Computed values

AgAsS2 (R-3) by r2SCAN shifted to the HSE06 gap -> refractive index at 589 nm (across c) 3.17, refractive index at 589 nm (along c) 2.73; vs experiment: refractive index = 2.6 (trechmannite, single crystal, at 589 nm, in the basal plane), refractive index = 2.6 (trechmannite, at 671 nm, lithium light)